Calculated properties

MnBr4 (space group C2/c) was studied in r2SCAN+U+rVV10, where its bulk modulus equals 17 GPa.

Within r2SCAN+rVV10, AsTeSe3 (space group P21/m) is found to have a bulk modulus of 33 GPa.

Within r²SCAN, ZrHf₂NaN₄ (space group R3m, #160) is found to have a bulk modulus of 162 GPa.

Within r²SCAN, LiScVO4 (space group Imma) is found to have a bulk modulus of 121 GPa.

Within r²SCAN, Zr₂O (space group P312, #149) is found to have a bulk modulus of 164 GPa.

Mn2InMo3Se8 (space group R-3m) was studied in r²SCAN, where its bulk modulus equals 68 GPa.

OsCrV₄ (space group P3m1, #156) was studied in r²SCAN, where its bulk modulus equals 220 GPa.

Within r2SCAN+U, Cr₂RaO₆ (space group C2/m, #12) is found to have a bulk modulus of 47 GPa.

Be₃Si₉B₃₆C (space group R3m, #160) was studied in r²SCAN, where its bulk modulus equals 165 GPa.

Within r2SCAN+rVV10, NaCl-type LaO is found to have a bulk modulus of 139 GPa.

BiPd₄Mg₃ (space group Im-3m, #229) was studied in r2SCAN+rVV10, where its bulk modulus equals 109 GPa.

Within r²SCAN, ErCu4Ge2 (space group P42/mnm) is found to have a bulk modulus of 123 GPa.